Crystal; Space group; System; Functional; Remark; Result
Sb4STe5; C2/m; sheet, 2 layers; PBEsol+D3(BJ); -; ionization potential 4.64 eV
rhombohedral Cd6HgSe7; R3m, no. 160; neutral vacancy on the Cd sublattice (site 1 of 6), vs. pure elements, 42 atoms/cell; PBEsol; -; defect formation energy 3.11 eV
rhombohedral Bi2Se3; R-3m; Cl substituting for Se (6-fold site), 1 in 21; r²SCAN+D3(BJ); -; substitution energy -0.22 eV
cubic FeNiRh4S8; F-43m, no. 216; -; r²SCAN; -; energy of formation -0.55 eV per atom
hexagonal Ga3GePd2Y3; P-62m, no. 189; (10-10) face, 6.4 Å thick layer; r²SCAN; -; surface energy 1.40 J/m²
rhombohedral ordered Ga0.8Al0.2P0.4Sb0.6; R3m, no. 160; Zn replacing Ga (site 3 of 4), 1/16 substitution; r²SCAN; -; calculated gap between filled and empty levels 0.000 eV
tetragonal GaPd5Y; P4/mmm, no. 123; -; r²SCAN+D3(BJ); -; density of states within about 0.4 eV of the Fermi level 0.359 states/eV per atom
BaCo2S3; Cmcm; Se substituting for S (4-fold site), 1 in 12; PBEsol; doubtful: it relaxed to a cell whose proportions differ from the given one's by over 8%; substitution energy 0.57 eV
stannite CdCu2S4Sn; I-42m, no. 121; Te replacing Cu, 1/8 substitution; MACE-MPA-0 (machine-learned potential); -; substitution energy 2.01 eV
tetragonal Al4CoNiRu2; I4/mmm, no. 139; (100) face, 4.2 Å thick layer; HISS; -; density of states within about 0.2 eV of the Fermi level 0.473 states/eV per atom
ScIrGa; Pnma; (100) surface, 9.5 Å film; r²SCAN; -; "mean distance to the nearest neighbour 2.560 Å; distance between the film's outermost nuclei 8.750 Å; shortest distance between two atoms 2.483 Å"
tetragonal ordered InAs0.2Sb0.8; I-4, no. 82; (100) face, 15.2 Å thick layer; r²SCAN; -; electron affinity 3.64 eV
MgNiP2O7; C2; -; r²SCAN; -; largest spin moment on one atom 1.732 μB
rhombohedral BrCa2N; R-3m, no. 166; -; rSCAN; doubtful: it includes the strain energy of another functional's geometry; energy of formation -1.70 eV per atom
monoclinic FeMn7Ni2Pd6; C2, no. 5; -; HSE06; "not the ground state; doubtful: it includes the strain energy of another functional's geometry"; energy of formation -0.48 eV per atom
triclinic As2RhSi3; P1, no. 1; Ni replacing Rh (site 1 of 2), 1/6 substitution; PBEsol; -; substitution energy 1.29 eV
tetragonal FH2K2Rb; I4/mmm, no. 139; -; MS0; doubtful: it includes the strain energy of another functional's geometry; energy of formation -1.12 eV per atom
Ga4AlP3Sb2; Cm; (010) surface, 8.1 Å film; HSEsol+SOC; -; calculated smallest direct gap 1.690 eV
tetragonal MgP2Pd5Y; P4/mmm, no. 123; neutral vacancy on the Mg sublattice, vs. pure elements, 36 atoms/cell; SevenNet-0 (machine-learned potential); -; defect formation energy 2.60 eV
monoclinic ordered Sc0.625Al0.375N; P2/m, no. 10; Hg replacing Al (site 1 of 2), 1/6 substitution; HSE06; doubtful; "net spin moment of the cell 0.500 μB; largest spin moment on one atom 0.110 μB"
HfZrN2; P-6m2; (11-20) surface, 9.4 Å film; PBEsol; -; calculated band gap 0.00 eV
trigonal CN2VZr2; P3m1, no. 156; neutral vacancy on the N sublattice (next to 6 Zr), supercell of 24 atoms; r²SCAN; doubtful; "spin polarisation near the Fermi level 13.82 %; net spin moment of the cell 0.259 μB; largest spin moment on one atom 1.579 μB"
trigonal AgF6RbSi; P312, no. 149; neutral H interstitial, vs. pure elements, 27 atoms/cell; PBEsol; -; defect formation energy 0.74 eV
tetragonal MnPRb; P4/nmm, no. 129; neutral vacancy on the Mn sublattice, vs. pure elements, 24 atoms/cell; HSE06; doubtful: it includes the strain energy of another functional's geometry; defect formation energy 1.42 eV